We ran LAK + defect scattering theory on the V_Ni–Nᵢ complex in Al₃Ni in Pnma, no. 62 (remark: not checked against measurements) and found that its direction-averaged residual resistivity per atomic percent in the dilute limit is 44.7 μΩ cm per at.%. When a C atom (in C2H6GaO; bonded to 3 H and Ga) of the adsorbed product of the step O-GaMe2* + N2O → O-GaMe(OMe)* + N2 (earlier: GaMe3 binds at O-H and loses Me as CH4) on hydroxylated β-Ga₂O₃(010) at a terminal OH coverage of 5.8 nm⁻² and a bridging OH coverage of 5.8 nm⁻² (adsorbed at an areal density of 0.73/nm²) is calculated with PBEsol ΔSCF on r²SCAN+rVV10 geometries (remark: not checked against measurements; the product may have lower forms), the C 1s XPS chemical shift vs. gas-phase Ga(CH3)3 (C bonded to 3 H and Ga) is 0.01 eV.